Computed values

K3ClBr2 (space group P-6m2), lattice parameters set to Tl3ClBr2 values | PET-OMat-S (machine-learned potential) | lowest Γ-point phonon frequency excluding acoustic modes (imaginary reported as negative): 36.96 cm⁻¹
TiMo (space group Cmmm), -0.8% uniaxial strain along [010] | SevenNet-l3i5 (machine-learned potential) | lowest Γ-point phonon frequency excluding acoustic modes (imaginary reported as negative): 109.5 cm⁻¹
PtCo2Ni (space group P3m1) | PET-OMat-S (machine-learned potential) | lowest Γ-point phonon frequency excluding acoustic modes (imaginary reported as negative): 77.16 cm⁻¹
Cu2InAlO4 (space group P-3m1), lattice parameters set to Cu2GaAlO4 values | DFT (PBE) | lowest Γ-point phonon frequency excluding acoustic modes (imaginary reported as negative): 25.42 cm⁻¹ | mean high-frequency relative permittivity: 5.666 | directionally averaged long-wavelength refractive index: 2.380
B5N2P3 (space group Imm2) | PET-OMAD-S (machine-learned potential) | lowest Γ-point phonon frequency excluding acoustic modes (imaginary reported as negative): 238.4 cm⁻¹
Sr4Pb3 (space group I-43d) | DFT (PBE) | lowest Γ-point phonon frequency excluding acoustic modes (imaginary reported as negative): 23.01 cm⁻¹
B2PN (space group P-4m2), ε_biax = -2.4% in the (001) plane, all other strains zero | GFN1-xTB (tight binding) | lowest Γ-point phonon frequency excluding acoustic modes (imaginary reported as negative): 387.2 cm⁻¹
Li2RhGa (space group F-43m) | DFT (LDA) | lowest Γ-point phonon frequency excluding acoustic modes (imaginary reported as negative): 194.2 cm⁻¹
tausonite (SrTiO3), under uniaxial strain of -1% in the [001] direction | DFT (PBEsol) | lowest Γ-point phonon frequency excluding acoustic modes (imaginary reported as negative): -89.77 cm⁻¹ | mean high-frequency relative permittivity: 6.347; vs experiment: unstrained SrTiO3 (Pm-3m): electronic permittivity 6.1 (refractive index squared)
InGaS2 (space group R3m) | PBE+D3 | lowest Γ-point phonon frequency excluding acoustic modes (imaginary reported as negative): 59.07 cm⁻¹
AlSb (space group F-43m), uniaxial ε_[110] = -2.4%, ε_⊥ = 0 | DFT (PBEsol) | lowest Γ-point phonon frequency excluding acoustic modes (imaginary reported as negative): 317.3 cm⁻¹ | mean high-frequency relative permittivity: 11.67; vs experiment: unstrained AlSb (F-43m): electronic permittivity 10.24 (300 K)
Pb2HgSeTe2 (space group P-3m1) | PET-OMat-S (machine-learned potential) | lowest Γ-point phonon frequency excluding acoustic modes (imaginary reported as negative): 26.64 cm⁻¹
MgAl2 (space group Fd-3m) | DFT (PBEsol) | lowest Γ-point phonon frequency excluding acoustic modes (imaginary reported as negative): 114.2 cm⁻¹
Ga2AlAs3 (space group Imm2), +4.5% isotropic strain within the (001) plane | GFN1-xTB (tight binding) | lowest Γ-point phonon frequency excluding acoustic modes (imaginary reported as negative): 66.23 cm⁻¹
rock-salt AgBr (space group Fm-3m), -1% isotropic strain within the (111) plane | GFN1-xTB (tight binding) | lowest Γ-point phonon frequency excluding acoustic modes (imaginary reported as negative): 64.32 cm⁻¹
SiGe7 (space group P-43m), +1.6% isotropic strain within the (111) plane | DFT (PBEsol) | lowest Γ-point phonon frequency excluding acoustic modes (imaginary reported as negative): 73.35 cm⁻¹